We ran r2SCAN+rVV10 shifted to the HSE06 gap on potassium samarium neptunium selenide (K2Sm2NpSe6) (C2/m) and found that its refractive index at long wavelengths is 2.26, its electronic permittivity is 5.11, its refractive index at 589 nm is 2.42, its birefringence at long wavelengths is 0.204, its birefringence at 589 nm is 0.288 and its onset of direct absorption at 1 per μm is 2.65 eV. When cobalt vanadium silicide (Co2VSi) (Fm-3m) is calculated with r2SCAN, the unscreened plasma energy of free electrons is 3.52 eV, the lowest plasmon is 21.31 eV, the sunlight absorbed by an opaque piece is 52 %, the daylight through a 10 nm film is 21 % and the mean interband ε2 from 800 to 2500 nm is 12. We ran r2SCAN on the Sc-Co-Sn compound Sc2CoSn2 (Ibam) and found that its field gradient Vzz (Sc) is 2.10 ×10²¹ V/m², its field gradient's asymmetry (Sc) is 0.62, its quadrupole coupling size (Sc) is 11.2 MHz, its highest NQR line (Sc) is 2.30 MHz, its field gradient Vzz (Co) is -2.56 ×10²¹ V/m² and its field gradient's asymmetry (Co) is 0.20. We ran r2SCAN+U on Co4BaSb2O12 (I4/m) and found that its mean electron mass is 2.60 electron masses. We ran r2SCAN on gadolinium cobalt phosphide (GdCo3P2) (Pmmn) and found that its electrons per atom (filled shells, Gd 5d) is 2.5, its band centre from the Fermi level (filled shells, Gd 5d) is -3.42 eV, its electrons per atom (filled shells, Gd 4f) is 7.1, its band centre from the Fermi level (filled shells, Gd 4f) is -4.60 eV, its electrons per atom (filled shells, Co 3d) is 7.9 and its band centre from the Fermi level (filled shells, Co 3d) is -2.10 eV. When NaRuO(AsO4) (C2/c) is calculated with r2SCAN, the nearest neighbours (As–O) is 1.69 Å, the nearest neighbours (Ru–O) is 1.85 Å and the nearest neighbours (Na–O) is 2.37 Å. When CrPbTeO6 (C2) is calculated with r2SCAN, the energy above hull is 18 meV/atom, the cohesive energy is 4.38 eV/atom, the density is 6.51 g/cm³ and the formation energy with spin-orbit coupling is -1.485 eV/atom. We ran HSE06 on copper gold oxide (CuAuO2) (I4_122) and found that its calculated band gap is 0.59 eV. When Sc5MgSb6 (C2/m) is calculated with r2SCAN+rVV10, the electrons per atom (filled shells, Sc 3d) is 1.8, the band centre from the Fermi level (filled shells, Sc 3d) is -1.81 eV, the electrons per atom (filled shells, Sb 5s) is 1.6, the band centre from the Fermi level (filled shells, Sb 5s) is -8.92 eV, the electrons per atom (filled shells, Sb 5p) is 4.1 and the band centre from the Fermi level (filled shells, Sb 5p) is -2.06 eV. When the Ba-Pd-Ag-Au compound BaPdAgAu (R3m) is calculated with r2SCAN, the reflectance (450 nm) is 42 %, the reflectance (550 nm) is 43 %, the reflectance (633 nm) is 46 % and the reflectance (650 nm) is 47 %. When Fe5GaAl4 (P4/mmm) is calculated with r2SCAN, the energy of formation is -0.22 eV per atom. We ran r2SCAN on CuNiCoS4 (Imma) and found that its plasma frequency is 1.52 eV, its rms Fermi velocity is 2.07 ×10⁵ m/s, its resistivity times mean free path is 46.7 ×10⁻¹⁶ Ω m², its lowest plasma frequency is 1.46 eV, its highest plasma frequency is 1.59 eV and its resistivity times mean free path along best axis is 44.0 ×10⁻¹⁶ Ω m².